Computed values

HSE06 run on Ag2CdSnSeS3 (Pc), carriers: holes finished: hole mass in HSE06, in the lightest direction = 0.83 mₑ, hole mass in HSE06, in the heaviest direction = 1.50 mₑ, assured density-of-states mass of the holes in HSE06 = 1.21 mₑ, complexity factor of the holes in HSE06 = 1.1, assured complexity factor of the holes in HSE06 = 1.1, least vertical distance from the holes' band to the next, near its edge, in HSE06 = 0.03 eV